Calculations on SnGeTeSe (Cm, no. 8) with r²SCAN yield a net moment of 0.00 μB/atom.